Calculated properties

formula  space group  case  functional  remark  result
outward sulfur transport at the (0001)-oriented titanium surface  -  1.9 S nm⁻², initial state: lowest-energy site 2.15–4.3 Å deep, final state: lowest-energy site ≤ 2.15 Å deep  BEEF-vdW + harmonic transition-state theory on rescaled rev-vdW-DF2 geometries and vibrations  not checked against measurements; magnetic, but relaxed without spin  common logarithm of the first-order rate constant (s⁻¹) at 200 °C -3.9; common logarithm of the first-order rate constant (s⁻¹) at 300 °C -0.9; common logarithm of the first-order rate constant (s⁻¹) at 400 °C 1.1
a-InGaZnO (In:Ga:Zn = 2:1:2)  -  Zn atom (neighbours O at 2.03, 2.03 and 2.05 Å; H at 1.54 Å; nearest metal Zn at 2.67 Å; 1.54 Å from the defect) at an O vacancy with one H 2.2 Å away (charge -1; as H on metal; the missing O was bonded to 1 In and 3 Zn; the metals nearest to the vacant site are Zn at 1.5 Å, In at 1.9 Å, Zn at 2.4 Å, Zn at 2.5 Å and Zn at 3.7 Å)  HSE06 ΔSCF on r2SCAN geometries  not checked against measurements; a learned potential made the glass; metals trap two of the electrons, and in HSE06 such forms are almost never as stable as charge +1; without the cell's charged background, about 0.2 eV higher per unit of positive charge  zinc 2p core-level binding energy minus its mean value in the film without defects 0.11 eV
In-Ga-O in the amorphous phase (In:Ga at. ratio 1:5)  -  O atom (bonded to 1 In and 2 Ga; 2.92 Å from the defect) at interstitial H (charge -1; as H on metal; nearest metals In at 1.8 Å, Ga at 2.5 Å, Ga at 2.7 Å, Ga at 2.9 Å and Ga at 3.0 Å)  DFT-r2SCAN  such values missed their lab check; a learned potential made the glass; usually not the lowest form at this charge  C_Q(¹⁷O) 6.57 MHz; EFG asymmetry parameter η 0.31
amorphous In-Zn oxide (In:Zn = 1:1)  -  O atom (bonded to 2 In and 2 Zn; 2.96 Å from the defect) at an O vacancy with one H 2.3 Å away (charge -1; as H on metal; the missing O was bonded to 1 In and 3 Zn; the metals nearest to the vacant site are In at 1.9 Å, Zn at 2.0 Å, Zn at 2.2 Å, Zn at 2.2 Å and In at 3.0 Å)  DFT-r2SCAN  not checked against measurements; a learned potential made the glass; it may ionize in a larger cell; metals trap two of the electrons, and in HSE06 such forms are almost never as stable as charge +1; without the cell's charged background, about 0.2 eV higher per unit of positive charge; with the core hole its sign may differ  O 1s binding energy shift in the initial-state approximation, relative to the O mean in the pristine film 0.09 eV; ΔE_B(O 1s, initial state) with respect to the same site in the defect-free cell 0.08 eV
S-modified Mo(100) (5.1 S nm⁻² added to the bare surface)  -  recoil ejection of S from the surface, topmost S, bonded to 5 Mo atoms of the slab, initial velocity along the outward normal, 0.79 nm² supercell, T = 0 K  r2SCAN molecular dynamics  not checked against measurements  estimated residual outward kinetic energy of S after escape, for a recoil energy of 7.471 eV 0.26 eV; estimated residual outward kinetic energy of S after escape, for a recoil energy of 9.973 eV 2.84 eV
monoclinic ZrO2  P21/c, No. 14  Hf–F defect pair (Hf_{Zr}–F_{O}), charge +1, on the O site with 3 Zr at 2.05 to 2.16 Å, atom: Hf with 6 O at 2.04 to 2.22 Å and 1 F at 2.15 Å, part of the defect  r2SCAN ΔSCF  such values missed their lab check, which had only other elements; the frozen core may make Hf's shifts 10 to 20% too large  Hf 4f core-level shift with respect to Hf_Zr in the 0 charge state 0.39 eV; Hf 4f initial-state CLS vs. Hf_Zr (q = 0) 0.35 eV; final-state contribution to the Hf 4f core-level shift relative to Hf on the Zr site in charge state 0 0.04 eV
ordered Hf0.5Zr0.5O2  Pc, No. 7  Ti–La defect pair (Ti_{Hf}–La_{Zr}), polar orthorhombic, layer-by-layer Hf/Zr ordering on (001), defect charge -1  DFT-r2SCAN  such values missed their lab check  initial-state E_B(defective) − E_B(pristine) for O 1s, averaged over 2 atoms 3.2 Å from the defect center -0.43 eV; O 1s initial-state CLS (binding-energy scale, perfect-crystal reference) of one atom at a distance of 3.4 Å from the defect centre 0.06 eV; O 1s initial-state CLS (binding-energy scale, perfect-crystal reference) of one atom at a distance of 3.5 Å from the defect centre -0.38 eV; initial-state ΔE_B(O 1s), defective minus perfect crystal, for a single atom 3.8 Å from the defect centre (lower signed value of 2 site types there) -0.26 eV; O 1s BE(defective) − BE(pristine), initial state only, single atom, higher-valued of 2 kinds of site at 3.8 Å from the defect centre -0.03 eV; O 1s initial-state CLS (binding-energy scale, perfect-crystal reference) of one atom at a distance of 3.9 Å from the defect centre -0.36 eV
unsupported 6-cation-layer Hf0.5Zr0.5O2 (101) slab cleaved from the tetragonal P42/nmc phase  -  hkl in the 3.6 × 3.6 × 5.2 Å setting, alternating-plane Hf/Zr ordering, unpassivated, 1 Ca-substituted Hf sites and 1 O vacancy per 45 Å² cell, dopants in the first cation layer from the surface  r2SCAN+rVV10  not checked against measurements; the doped film is only metastable  mean effective coordination number (ECoN) of Ca 6.6; average Ca–ligand distance in the first coordination shell 2.409 Å; avg. Ca partial charge (Bader) 1.62 e; closest Ca-to-O-vacancy distance 4.03 Å; average change in bond vectors far from the dopants 0.01 Å
hydroxylated monoclinic HfO2(-111) slab carrying 2.3 bridging and 2.3 terminal OH groups per square nanometer  -  band of the Hf-O stretch of O bonded to Hf and Si (mixed with the antisymmetric Hf-O stretch of O bonded to three Hf and Si; one mode per cell) at the reacting site after the step O-H* + SiCl4 → O-SiCl3* + HCl, supercell cross-section 1.3 nm²  DFT-PBEsol  not checked against measurements; the product may have lower forms; rough, from few k-points  IR band intensity per simulation cell (sum over both field directions parallel to the surface) 81 km/mol
Al1 Nb3  Pm-3n, No. 223  suspended 0.42 nm diameter [100]-oriented nanowire, 4-atom AlNb3 repeat unit  RPBE on rescaled r2SCAN geometries  not checked against measurements  E − E_bulk per atom at 0 K 2.410 eV atom⁻¹; effective surface energy γ_eff at 0 K (excess energy per nominal area) 2.24 J/m2
Si(110) with a single hydrogen atom chemisorbed on each first-layer silicon atom  -  etch step (*Si)(*SiH)Si(OH)2 + H2O(g) + H2O(g) → (*SiH)Si(OH)3 + *SiH + H2O(g) (H2O breaking the Si-Si back bond, with a second H2O as the proton's relay; once the site has reacted with 1 H2O), supercell cross-section 1.25 nm²  r2SCAN+rVV10  the relay never takes the proton; the saddle covers only a later part of the step  lower limit for the imaginary reaction-coordinate frequency of the activated complex 843 1/cm
amorphous In-Zn oxide (In:Zn = 1:5)  -  Zn atom (bonded to 4 O at 1.98 to 2.04 Å), defect-free, quenched sample 6  HSE06 on r2SCAN geometries  such values missed their lab check; a learned potential made the glass  C_Q (e²qQ/h) of ⁶⁷Zn 15.5 MHz
gaseous As(OMe)  -  name: methoxoarsenic  G0W0@ωB97X-D3(BJ)//ωB97X-D3(BJ)  not checked against measurements  binding energy of the occupied level numbered 1 from the HOMO, degenerate sets counted once 8.4 eV; binding energy of the occupied level numbered 2 from the HOMO, degenerate sets counted once 8.9 eV; binding energy of the occupied level numbered 3 from the HOMO, degenerate sets counted once 11.1 eV; binding energy of the occupied level numbered 4 from the HOMO, degenerate sets counted once 11.5 eV; binding energy of the occupied level numbered 5 from the HOMO, degenerate sets counted once 12.0 eV; binding energy of the occupied level numbered 6 from the HOMO, degenerate sets counted once 14.1 eV
theta-Al2O3  -  F on the O site (F_{O}), O sublattice position coordinated by 3 Al atoms, mean separation 1.79 Å, total spin magnetization 1 μB (charge state 0), 0 μB (charge state -1), metastable state of the -1 defect  DFT-HSE06  one charge is never the lowest (negative U); such values missed their lab check  emission FWHM at 0 K for hole capture in charge state -1 0.73 eV
bixbyite In2O3  Ia-3  C on O's site, net spin 0 μB at charge +6 and 1 μB at charge +5  DFT-HSE06  it has rearranged away from the named sites; one charge is never the lowest (negative U); an unsure charge correction; such values missed their lab check  energy released on relaxing charge state +6 from the equilibrium geometry of charge state +5 to its own 0.60 eV; S (q = +6, from the q = +5 geometry) 21; effective phonon energy ħΩ in charge state +6, along the +6/+5 configuration coordinate 22 meV; effective phonon energy ħΩ in charge state +5, along the +6/+5 configuration coordinate 13 meV
O-vacancy defect with NH added, near the a-SiO2/a-InGaZnO4 heterointerface  -  a-SiO2 side of interface 1, d = 0.3 Å  DFT-HSE06  one site in one model; the passivant doesn't stay bonded at the defect  total spin magnetisation in charge state +4 2 μ_B; maximum Hirshfeld spin moment on a single atom (O), charge state +4 0.87 μ_B